{"compound": "a-SiC:H (42 at.% H, Si40C44H60)", "system": "reaction Si-Si + HF → Si-F + H-Si of one molecule with one Si-Si bond, one site selected for a low-lying transition state, d(Si–Si) = 2.4 Å, attacked Si with 3 C and 1 Si neighbors, leaving Si with 3 C and 1 Si, ∠ at the latter = 96°, 101° and 118° from this bond", "method": "transition-state theory on r2SCAN+rVV10", "remark": "not checked against measurements; the glass is a bond-switching model; other bonds change too; no tunnelling or back reaction", "log10 of the prefactor in s⁻¹ (including the zero-point term, 900 °C)": 12.3}
{"compound": "phosphosilicate glass with one P to eight Si (modelled as Si32P4O74)", "system": "reaction P=O + HF → P(F)-OH of one molecule with one P=O bond, at one 1.45 Å bond picked as typical, with the attacked P bonded to O at 1.45, O at 1.57, O at 1.57 and O at 1.58 Å, and the double bond's O to 1 P", "method": "transition-state theory on r2SCAN+rVV10", "remark": "not checked against measurements; the glass is a bond-switching model; no tunnelling or back reaction", "log10 of the prefactor in s⁻¹ (including the zero-point term, 25 °C)": 12.7, "log10 of the rate constant in s⁻¹ (once the molecule is beside the bond, 400 °C)": 2.8, "log10 of the rate per bond in s⁻¹ (in equilibrium with the gas at 1 bar, 400 °C)": 1.5, "log10 of the prefactor in s⁻¹ (including the zero-point term, 400 °C)": 12.4, "log10 of the rate constant in s⁻¹ (once the molecule is beside the bond, 900 °C)": 6.8, "log10 of the rate per bond in s⁻¹ (in equilibrium with the gas at 1 bar, 900 °C)": 3.3}
{"compound": "a-SiCN:H with 39 at.% H (modeled as Si36N22C28H54)", "system": "reaction Si-CH3 + H2S → Si-SH + CH4 of one molecule with one Si-CH3 bond, scissile bond of 1.87 Å chosen to give a low-energy transition structure, attacked Si center bearing 1 N and 3 C, departing C bearing 3 H and 1 Si, angled 111°, 111° and 112° from that bond", "method": "transition-state theory on r2SCAN+rVV10", "remark": "not checked against measurements; the glass is a bond-switching model; the highest of 2 saddles; a higher saddle may lie on the way; no tunnelling or back reaction", "log10 of the prefactor in s⁻¹ (including the zero-point term, 900 °C)": 12.7}
{"compound": "borophosphosilicate glass with three B and two P to 14 Si (modelled as Si28B6P4O75)", "system": "reaction B-O + HF → B-F + H-O of one molecule with one B-O bond, at one 1.35 Å bond picked for a low product, with the attacked B bonded to 3 O, and the leaving O to 1 B and 1 Si at an angle of 134° to the bond", "method": "transition-state theory on r2SCAN+rVV10", "remark": "not checked against measurements; the glass is a bond-switching model; the attacked bond doesn't fully break; no tunnelling or back reaction", "log10 of the prefactor in s⁻¹ (including the zero-point term, 900 °C)": 12.5}
{"compound": "Si32C16O48H32 supercell representing OSG (SiCOH) with one CH2 bridge per three oxygen bridges", "system": "reaction Si-C + H2O → Si-OH + H-C of one molecule with one Si-C bond, scissile bond of 1.84 Å chosen to give a low-energy transition structure, attacked Si center bearing 2 O and 2 C, departing C bearing 2 H and 2 Si, angled 105°, 113° and 122° from that bond", "method": "transition-state theory on r2SCAN+rVV10", "remark": "not checked against measurements; the glass is a bond-switching model; no tunnelling or back reaction", "log10 of the prefactor in s⁻¹ (including the zero-point term, 900 °C)": 12.1}
{"compound": "amorphous carbon-doped silicon oxide (SiCOH) with a methyl/Si molar ratio of two thirds (represented by Si27C18O45H54)", "system": "reaction Si-CH3 + H2S → Si-SH + CH4 of one molecule with one Si-CH3 bond, attack on Si bonded to 3 O and 1 C, cleaving one 1.84 Å bond to C that carries 3 H and 1 Si, at 110°, 111° and 111° to that bond, site chosen for low product energy", "method": "transition-state theory on r2SCAN+rVV10", "remark": "not checked against measurements; the glass is a bond-switching model; no tunnelling or back reaction", "log10 of the prefactor in s⁻¹ (including the zero-point term, 900 °C)": 10.8}
{"compound": "hydrogenated amorphous silicon nitride (a-SiN:H, 20 at.% H, Si44N62H26 supercell)", "system": "reaction Si-N + H2 → Si-H + H-N of one molecule with one Si-N bond, one bond selected for low ETS, r = 1.75 Å, CN(attacked Si) = 4 N, CN(leaving N) = 3 Si, θ(Si–N–Si) = 116° and 133° relative to the bond", "method": "transition-state theory on r2SCAN+rVV10", "remark": "not checked against measurements; the glass is a bond-switching model; other bonds change too; the attacked bond doesn't fully break; no tunnelling or back reaction", "log10 of the prefactor in s⁻¹ (including the zero-point term, 25 °C)": 12.4, "log10 of the rate constant in s⁻¹ (once the molecule is beside the bond, 400 °C)": 3.4, "log10 of the rate per bond in s⁻¹ (in equilibrium with the gas at 1 bar, 400 °C)": -3.1, "log10 of the prefactor in s⁻¹ (including the zero-point term, 400 °C)": 12.2, "log10 of the rate constant in s⁻¹ (once the molecule is beside the bond, 900 °C)": 6.9, "log10 of the rate per bond in s⁻¹ (in equilibrium with the gas at 1 bar, 900 °C)": 1.0}
{"compound": "amorphous SiOCN (hydrogen content 11 at.%, cell composition Si40O40N18C10H14)", "system": "reaction Si-O + H2O → Si-OH + H-O of one molecule with one Si-O bond, one typical scissile bond of 1.63 Å, first coordination shell of the attacked Si: 2 O, 1 N, 1 C, of the leaving O: 2 Si subtending 126°", "method": "transition-state theory on r2SCAN+rVV10", "remark": "not checked against measurements; the glass is a bond-switching model; the attacked bond doesn't fully break; no tunnelling or back reaction", "log10 of the prefactor in s⁻¹ (including the zero-point term, 25 °C)": 13.7, "log10 of the rate constant in s⁻¹ (once the molecule is beside the bond, 400 °C)": -2.8, "log10 of the rate per bond in s⁻¹ (in equilibrium with the gas at 1 bar, 400 °C)": -4.5, "log10 of the prefactor in s⁻¹ (including the zero-point term, 400 °C)": 12.7, "log10 of the rate constant in s⁻¹ (once the molecule is beside the bond, 900 °C)": 3.4, "log10 of the rate per bond in s⁻¹ (in equilibrium with the gas at 1 bar, 900 °C)": -0.3}
{"compound": "hydrogenated silicon-rich silicon nitride (SRN, a-SiN:H, H atomic fraction 13%) represented by Si52N56H16", "system": "reaction Si-N + HF → Si-F + H-N of one molecule with one Si-N bond, one scissile bond of 1.75 Å, chosen for a low-energy TS, Si under attack linked to 3 N and 1 Si, leaving-group N linked to 3 Si at 113° and 116° to the scissile bond", "method": "transition-state theory on r2SCAN+rVV10", "remark": "not checked against measurements; the glass is a bond-switching model; rough, as the saddle's unstable mode wasn't resolved; the attacked bond doesn't fully break; no tunnelling or back reaction", "log10 of the prefactor in s⁻¹ (including the zero-point term, 25 °C)": 13.5, "log10 of the rate constant in s⁻¹ (once the molecule is beside the bond, 400 °C)": 9.6, "log10 of the rate per bond in s⁻¹ (in equilibrium with the gas at 1 bar, 400 °C)": 8.3, "log10 of the prefactor in s⁻¹ (including the zero-point term, 400 °C)": 12.8, "log10 of the rate constant in s⁻¹ (once the molecule is beside the bond, 900 °C)": 10.8, "log10 of the rate per bond in s⁻¹ (in equilibrium with the gas at 1 bar, 900 °C)": 7.2}